Formula; Symmetry; System; Functional; Result; measured
ThB12; Fm-3m; +2.4% biaxial strain in the (111) plane, other dimensions held; CHGNet 0.3.0 (machine-learned potential); "energy relative to the unstrained cell 11.31 meV/atom; mean in-plane stress, positive in tension 9.694 GPa"; -
AsI3; P-31m; -; PBE+D3(BJ); static dielectric constant 21.7; AsI3 (R-3): static permittivity = 5.38 (291 K, at 375 MHz)